DFT results

| Formula | Symmetry | Case | Functional | Remark | Result |
|---|---|---|---|---|---|
| gaseous MoO2Et⁻ | - | singlet, rearranged, anion of: ethyldioxomolybdenum | ωB97X-D3(BJ) | - | zero-point energy 1.816 eV |
| Mo(110) surface with a 1/2 ML (2×1) oxygen overlayer in threefold sites | - | Cl atom (bonded to 3 Mo of the surface; one of 2 alike) of reacted Si2Cl6 (split into Cl4Si2 (on O) and 2 × Cl (on Mo)), coverage = 0.89/nm2 | RPBE ΔSCF on r2SCAN+rVV10 geometries | not checked against measurements; other products may be lower | core-level Cl 2p3/2 binding-energy shift (relative to Cl bonded to Si in gaseous Si2Cl6, after adding the adsorbate-free surface's work function) -2.53 eV |
| CH3CHO on Ir(211) | - | - | rev-vdW-DF2 | - | shortest bond from adsorbate C to surface Ir 2.11 Å; shortest bond from adsorbate O to surface Ir 1.96 Å; longest C-H bond length within the adsorbate 1.12 Å; C-C bond length within the adsorbate 1.51 Å; C-O bond length within the adsorbate 1.38 Å |
| H atom transfer from adsorbed CH3C(CH)NH to the Si-terminated CoSi2(111) surface, leaving CH3C(CH)N* | - | - | harmonic transition-state theory on RPBE//rev-vdW-DF2 | - | log10 of the forward rate constant in s⁻¹ (200 °C) 0.3; log10 of the forward rate constant in s⁻¹ (300 °C) 2.5; log10 of the forward rate constant in s⁻¹ (400 °C) 4.0; log10 of the backward rate constant in s⁻¹ (300 °C, per site at unit coverages) 5.5 |
| wurtzite GaN | P63mc | La on Ga's site, neutral, 1e20 defects/cm³, 300 K, relaxation-time approximation | r2SCAN + T-matrix and Boltzmann transport | this method missed its lab check | phonon frequency (below which 50% of the heat is carried) 3.7 THz; phonon mean free path (below which 50% of the heat is carried) 140 nm |
| vacuum-separated HfO2 (111) slab containing 5 cation planes and constructed from the non-centrosymmetric orthorhombic structure (space group Pca2_1) | - | polar along c, 1×2 lateral cell, O²⁻ excess on the positive face and equal deficit on the negative face, each 1 per 90 Å² | one-shot HSE06 on r2SCAN+rVV10 orbitals and geometries | not checked against measurements; the k-mesh can miss a band edge | ionisation energy (polarization's positive face) 7.71 eV; ionisation energy (polarization's negative face) 7.46 eV; electron affinity (polarization's positive face) 2.02 eV; electron affinity (polarization's negative face) 1.77 eV; calculated band gap (counting any surface states) 5.69 eV |
| amorphous In-Zn-O with In:Zn = 5:1 | - | In atom (bonded to 6 O; 3.40 Å from the defect) at interstitial H (charge -1; as a hydroxyl; nearest metals In at 2.5 Å, In at 2.6 Å, In at 2.6 Å, In at 2.7 Å and In at 3.0 Å) | HSE06 on r2SCAN geometries | such values missed their lab check, which had only other elements; a learned potential made the glass; it may ionize in a larger cell; metals trap two of the electrons, and in HSE06 such forms are almost never as stable as charge +1; includes a lasting rearrangement of the glass | quadrupole coupling C_Q of ¹¹⁵In 232 MHz |
| the gas-phase dissociative ionization e⁻ + YEtCl2 → YCl2 + C2H5⁺ + 2 e⁻ | - | - | r2SCAN-D4//ωB97X-D3(BJ) | not checked against measurements | thermochemical threshold energy at 0 K 10.92 eV |
| the aqueous cleavage of the Si-O bond of Si(OH)3-OH by acid hydrolysis with H3O⁺ | - | 3 further explicit waters, etchant at 1 mol/L, associative path | ωB97M-V/SMD//B3LYP-D4 | this method missed its lab check; probably too high, as the hydronium must stay beside the bond | Gibbs energy barrier at 25 °C (largest rise from the reactants or any minimum reached first) 67.1 kJ/mol; log10 of the Eyring rate per bond in s⁻¹ (25 °C, 1 mol/L of etchant) 1.0; log10 of the second-order Eyring rate constant per bond in L mol⁻¹ s⁻¹ (25 °C, dilute limit) 1.0 |
| a 6-atom W cluster on monolayer 1T-HfS2 | - | lowest form found, unreacted with the surface | HSE06+D3(BJ)//r2SCAN+rVV10 | the same calculation in r2SCAN+rVV10 missed its lab check; rests on an intact structure that is metastable against reacting with the surface | binding energy per atom against isolated adatoms (positive if bound) 0.83 eV; binding energy per atom against free atoms (positive if bound) 5.31 eV; energy to split into adsorbed clusters of 4 and 2 atoms 4.28 eV |
| HfSi2 | Cmcm | Si_i center | DFT-r2SCAN | not checked against measurements | migration volume (along c) 4.5 Å³; Vineyard attempt frequency (along c) 2.9 THz; magnitude of the saddle's imaginary frequency (along c) 3.9 THz |
| amorphous fluorinated silicon oxide (SiOF) with 7 at.% fluorine (simulation cell Si36F8O68) | - | reaction Si-F + HBr → Si-Br + HF of one molecule with one Si-F bond, at one 1.58 Å Si–F bond selected for a low product energy, attacked Si coordinated by 1 F and 3 O, leaving F by 1 Si | transition-state theory on r2SCAN+rVV10 | not checked against measurements; the glass is a bond-switching model; no tunnelling or back reaction | log10 of the prefactor in s⁻¹ (including the zero-point term, 25 °C) 12.4; log10 of the rate constant in s⁻¹ (once the molecule is beside the bond, 400 °C) -2.3; log10 of the rate per bond in s⁻¹ (in equilibrium with the gas at 1 bar, 400 °C) -5.7; log10 of the prefactor in s⁻¹ (including the zero-point term, 400 °C) 11.8; log10 of the rate constant in s⁻¹ (once the molecule is beside the bond, 900 °C) 3.5; log10 of the rate per bond in s⁻¹ (in equilibrium with the gas at 1 bar, 900 °C) -0.8 |
| amorphous InGaZnO4 of low density (4.75 g/cm³) | - | Zn atom (with a share of the trapped electrons; neighbours O at 1.92 and 2.02 Å; nearest metal Zn at 2.32 Å; 4.16 Å from the defect) at interstitial H (charge -1; as a hydroxyl; nearest metals Zn at 2.4 Å, Zn at 2.4 Å, Zn at 2.5 Å, Zn at 2.5 Å and Ga at 2.6 Å) | r2SCAN ΔSCF | not checked against measurements; a learned potential made the glass; it may ionize in a larger cell; metals trap two of the electrons, and in HSE06 such forms are almost never as stable as charge +1; without the cell's charged background, about 0.2 eV higher per unit of positive charge | core-level Zn 2p binding-energy shift (relative to its element's mean in the defect-free film) -0.33 eV |
| beta-Si3N4 | P63/m | O_N-O_i complex, most favourable atomic arrangement for each defect charge | DFT-HSE06 | not checked against measurements | relaxation volume (charge -3, Fermi level at the valence band top) 5.3 Å³; relaxation volume (charge -3, Fermi level at the conduction band bottom) -1.4 Å³; slope of the formation energy with tensile biaxial strain in the (001) plane (charge -3, Fermi level at the valence band top) -180 meV/%; slope of the formation energy with tensile strain under uniaxial stress along [100] (charge -3, Fermi level at the valence band top, minimum over orientations) -131 meV/%; slope of the formation energy with tensile strain under uniaxial stress along [100] (charge -3, Fermi level at the valence band top, maximum over orientations) 60 meV/% |
| rutile TiO2 | P42/mnm | Cu on Ti's site, charge +2, spin 5/2, about C1 symmetry, nucleus: Ti with 6 O at 1.82 to 2.13 Å, 3.19 Å from the atom with the most spin | DD-PBE0 on HSE06 geometries | a lower, rearranged state exists | net spin on the atom (in its Voronoi cell) -0.037 electrons |
| amorphous oxide with a metal composition of In:Ga:Zn = 2:1:1 | - | O atom (bonded to 2 In and 2 Zn; 3.06 Å from the defect) at an O vacancy (charge 0; the missing O was bonded to 1 In, 1 Ga and 1 Zn; nearest metals Ga at 1.5 Å, In at 1.7 Å, Zn at 2.0 Å, Ga at 3.1 Å and Zn at 3.5 Å) | DFT-r2SCAN | such values missed their lab check; a learned potential made the glass | quadrupole coupling C_Q of ¹⁷O -1.67 MHz; field-gradient asymmetry η 0.84 |